Simulation summary

With r2SCAN meta-GGA, we obtain for Ag₂Ca₅Si₂ [Cmce, orthorhombic] a DOS at EF of 0.53 per eV per atom. With r2SCAN meta-GGA, we obtain for Pt₄La₃Si₄ [Immm, orthorhombic] a DOS at EF of 0.59 per eV per atom. With r2SCAN+rVV10, we obtain for CsNiPaSe3 [P21/m] a DOS at EF of 0.32 per eV per atom. With r2SCAN meta-GGA, we obtain for Zn₅MgSr₆ [Cmmm, orthorhombic] a DOS at EF of 0.70 per eV per atom. With r2SCAN meta-GGA, we obtain for MnCu₃Se₄ [I-42m, tetragonal] a DOS at EF of 0.68 per eV per atom. With r2SCAN meta-GGA, we obtain for BiAu₄Ag₈ [Pmm2, orthorhombic] a DOS at EF of 0.27 per eV per atom. Calculations on BiRuMg [I4/mmm, tetragonal] with r2SCAN meta-GGA yield a DOS at EF of 0.45 per eV per atom. With r2SCAN meta-GGA, we obtain for Th(BH4)3 [Fm-3c] a DOS at EF of 0.25 per eV per atom. With r2SCAN meta-GGA, we obtain for Au₈Ag₃Cu₂ [P2/m, monoclinic] a DOS at EF of 0.25 per eV per atom. With r2SCAN meta-GGA, we obtain for Co5Zn4 [I4/mmm] a DOS at EF of 0.58 per eV per atom. Calculations on Zn₃NiY [P2₁/m, monoclinic] with r2SCAN meta-GGA yield a DOS at EF of 0.62 per eV per atom. Calculations on Zn₁₇MgCa [R3m, rhombohedral] with r2SCAN meta-GGA yield a DOS at EF of 0.27 per eV per atom. With r2SCAN meta-GGA, we obtain for WCo2Pt [I-4m2] a DOS at EF of 0.53 per eV per atom. With r2SCAN meta-GGA, we obtain for Fe₃Sm₄B₆ [C2/m, monoclinic] a DOS at EF of 0.27 per eV per atom. With r2SCAN meta-GGA, we obtain for Hf₃PaLi₄S₈ [R-3m, rhombohedral] a DOS at EF of 0.29 per eV per atom. Calculations on Zn₂Au₅Pd [Pbam, orthorhombic] with r2SCAN meta-GGA yield a DOS at EF of 0.35 per eV per atom. Calculations on IrRhMnW [Pmmm, orthorhombic] with r2SCAN meta-GGA yield a DOS at EF of 0.85 per eV per atom. With r2SCAN meta-GGA, we obtain for AlCu₂Sc [Fm-3m, cubic] a DOS at EF of 0.37 per eV per atom. Calculations on ZnAuAgY [F-43m, cubic] with r2SCAN meta-GGA yield a DOS at EF of 0.63 per eV per atom. Calculations on Zn₇AuBa₂ [P-4m2, tetragonal] with r2SCAN meta-GGA yield a DOS at EF of 0.61 per eV per atom. Calculations on CaAgIn5 [P4/mmm] with r2SCAN meta-GGA yield a DOS at EF of 0.45 per eV per atom. With r2SCAN meta-GGA, we obtain for HfCuZn2 [Cmcm] a DOS at EF of 0.56 per eV per atom. Calculations on Ti2Nb2C3 [C2/m] with r2SCAN meta-GGA yield a DOS at EF of 0.32 per eV per atom. Calculations on GaMn₆CaGe₅ [P-6m2, hexagonal] with r2SCAN meta-GGA yield a DOS at EF of 0.42 per eV per atom. With r2SCAN meta-GGA, we obtain for Ag2CuSb [P4/mmm] a DOS at EF of 0.27 per eV per atom. With r2SCAN meta-GGA, we obtain for Zr₂ScSb₂ [P4/mbm, tetragonal] a DOS at EF of 0.51 per eV per atom. With r2SCAN meta-GGA, we obtain for Zr3IrAl3 [Cmcm] a DOS at EF of 0.57 per eV per atom. With r2SCAN meta-GGA, we obtain for CuSc₂Sb [Amm2, orthorhombic] a DOS at EF of 0.68 per eV per atom. Calculations on RhSc₄Te [Pnma, orthorhombic] with r2SCAN meta-GGA yield a DOS at EF of 0.70 per eV per atom. Calculations on La3Cu3Zn [Cmcm] with r2SCAN meta-GGA yield a DOS at EF of 0.91 per eV per atom. Calculations on Au₃AgMg₄Sr₂ [P-4m2, tetragonal] with r2SCAN meta-GGA yield a DOS at EF of 0.47 per eV per atom. With r2SCAN meta-GGA, we obtain for Zr3Pd2Zn [P4/mmm] a DOS at EF of 0.90 per eV per atom.